First-principles data

HISS predicts that interstitial C near the interface of nitrided SiO2 on 4H-SiC(11-20) (0.9 Å into the 4H-SiC from interface 2, bonded to 1 C + 2 Si at charge +2, bonded to 4 Si at charge -2) (remark: one site in one model; the defect moves or rebonds away from this site; not converged with the cell's size; the same calculation in HSE06 missed its lab check) has an ε(0/-2) − E_VBM, 4H-SiC of 2.65 eV.